DFT results

α-quartz SiO2, As_{Si}-Ge_{Si}, charge 0, spin 1/2, about C1 symmetry, nucleus: O with 1 Si at 1.62 Å and 1 As at 1.74 Å, 1.74 Å from the atom with the most spin by hybrid DFT (HSE06) (remark: this charge is never the stable one) → isotropic ¹⁷O hyperfine constant A_iso -50.8 MHz, ¹⁷O dipolar hyperfine coupling T (A∥ = a_iso + 2T) -4.52 MHz, ¹⁷O quadrupolar coupling constant CQ -7.98 MHz, EFG asymmetry (Vxx − Vyy)/Vzz 0.30, net spin within the atom's Voronoi cell 0.026 electrons, atomic s spin population ρs (PAW sphere) 0.006 electrons